DFT results

When ordered Sn0.5Si0.5O2 (space group #113) is calculated with r2SCAN meta-GGA, the lowest ω_opt(Γ) (< 0 if imaginary) is 160.3 cm-1.